Simulation summary

Calculations on K2Mo4O13 (P6, hexagonal) with DFT-r2SCAN yield a maximum longitudinal piezoelectric constant e33 of 2.84 C/m2, a d33,max of 37.6 pC/N, a largest g33 over all crystal orientations of 184.9 mV m/N, a largest shear piezoelectric strain constant of 37.7 pC/N, a hydrostatic charge constant (dh) of 12.7 pC/N and a max. k_t² of 45.2 %.